Calculated properties

Calculations on tetragonal SeV3 (space group I-42m) (+3% uniaxial strain along [001]) with PET-MAD-S 1.6 (machine-learned potential) yield an E_strained − E_unstrained of 7.439 meV atom⁻¹ and a uniaxial stress (tension positive) of 5.721 GPa.
Calculations on tetragonal Cu4MgMnZn2 (space group P4/mmm) (-1.5% biaxial strain in the (100) plane) with PET-OMat-S (machine-learned potential) yield a cell volume per atom of 13 A^3/atom.
Calculations on Cr3Pt4 (space group I4/mmm) with r2SCAN-L yield a cell volume per atom of 14 A^3/atom.
With PET-OMAD-S (machine-learned potential), we obtain for rhombohedral Al5As7GaIn (space group R3m) (on the lattice of InGaAl5P7) a polycrystalline shear modulus in the Voigt-Reuss-Hill approximation of 31.43 GPa, an aggregate Young's modulus Y (VRH) of 85.80 GPa, a stiffness matrix element C11 of 155.6 GPa, a stiffness matrix element C12 of 85.15 GPa, a stiffness matrix element C13 of 75.35 GPa and a stiffness matrix element C33 of 170.2 GPa.